Calculated properties

EAM (force field) run on face-centered cubic Au(111), thickness t = 11.8 Å finished: γ_surf = 1.20 J/m² [expt.: Au (fcc, Fm-3m): mean surface energy 1.4 J/m² (solid surface tension)]
GGA-PBE run on Sn5SSe4 (R-3m), (11-20) surface, 4.2 Å film (remark: doubtful: it includes the strain energy of another functional's geometry) finished: γ_surf = 0.10 J/m²
GGA-PBE run on α-O3Rh2(0001), thickness t = 9.4 Å finished: γ_surf = 1.19 J/m²
GGA-PBEsol run on cubic F2Sr(111), thickness t = 10.0 Å finished: γ_surf = 0.38 J/m² [expt.: surface energy 0.356 J/m² (single crystal, (111) face, cleavage)]
PET-MAD-S 1.6 (machine-learned potential) run on CCr2O(11-20) (P-6m2, #187), thickness t = 8.2 Å finished: γ_surf = 2.28 J/m²
GGA-PBEsol run on LaNi2P2(100) (I4/mmm, #139), thickness t = 5.9 Å (remark: doubtful: this method may have relaxed the cell to another structure than the given one) finished: γ_surf = 1.55 J/m²
GGA-PBE run on PdPtTe2(11-20) (P-3m1, #164), thickness t = 10.5 Å (remark: doubtful: it includes the strain energy of another functional's geometry) finished: γ_surf = 0.45 J/m²
GGA-PBE run on body-centered tetragonal In(001), thickness t = 6.9 Å finished: γ_surf = 0.36 J/m² [expt.: In (I4/mmm): mean surface energy 0.63 J/m² (generally measured just below the melting point)]
GGA-PBEsol run on MgTa2O6 (P42/mnm), (100) surface, 9.5 Å film finished: γ_surf = 1.21 J/m²
GGA-PBEsol run on Cl2CsI(11-20) (R-3m, #166), thickness t = 15.0 Å (remark: doubtful: it includes the strain energy of another functional's geometry) finished: γ_surf = 0.06 J/m²
GGA-PBEsol run on O5Ta2(010) (Pmmn, #59), thickness t = 19.5 Å finished: γ_surf = 0.77 J/m²
PET-MAD-S 1.6 (machine-learned potential) run on CNbTi(11-20) (P3m1, #156), thickness t = 7.6 Å finished: γ_surf = 3.20 J/m²
r²SCAN run on GeSSn2Te2(11-20) (P3m1, #156), thickness t = 8.4 Å (remark: doubtful: it includes the strain energy of another functional's geometry) finished: γ_surf = 0.16 J/m²
r²SCAN run on NZr(10-10) (P6_3/mmc, #194), thickness t = 5.5 Å (remark: doubtful: it includes the strain energy of another functional's geometry) finished: γ_surf = 2.11 J/m²
MACE-MPA-0 (machine-learned potential) run on Fe2Mn(10-10) (P-3m1, #164), thickness t = 13.6 Å finished: γ_surf = 2.75 J/m²
PET-MAD-S 1.6 (machine-learned potential) run on Ca2P(11-20) (R-3m, #166), thickness t = 14.6 Å finished: γ_surf = 0.82 J/m²
GGA-PBEsol run on PbSe2Sn(100) (P4/nmm, #129), thickness t = 8.7 Å (remark: doubtful: it includes the strain energy of another functional's geometry) finished: γ_surf = 0.33 J/m²
r2SCAN+rVV10 run on GeNiPdSi(001) (P2_1/m, #11), thickness t = 12.0 Å finished: γ_surf = 1.62 J/m²
GGA-PBEsol run on Ga2Zr(010) (Cmmm, #65), thickness t = 19.5 Å (remark: doubtful: it includes the strain energy of another functional's geometry) finished: γ_surf = 1.40 J/m²
rev-vdW-DF2 run on CoPt(11-20) (R-3m, #166), thickness t = 9.3 Å (remark: doubtful: it includes the strain energy of another functional's geometry) finished: γ_surf = 2.38 J/m²
GGA-PBEsol run on LaPd2In (P63/mmc), (10-10) surface, 4.0 Å film finished: γ_surf = 1.40 J/m²
AM05 run on L10 FeNi (P4/mmm), (110) surface, 8.7 Å film finished: γ_surf = 3.00 J/m²
GGA-PBEsol run on TaInS2 (P-6m2), (11-20) surface, 6.6 Å film finished: γ_surf = 1.22 J/m²
GGA-PBEsol run on α-Fe(001), thickness t = 11.3 Å (remark: doubtful: it includes the strain energy of another functional's geometry) finished: γ_surf = 3.08 J/m² [expt.: Fe (Im-3m): mean surface energy 2 J/m² (rounded value)]